monoclinic BaSbCl (#9) by PET-OMAD-S (machine-learned potential) -> V/N 36 Å3/atom
monoclinic LuScTaNbO8 (#3) by PBEsol -> electron effective mass m* 2.62 m0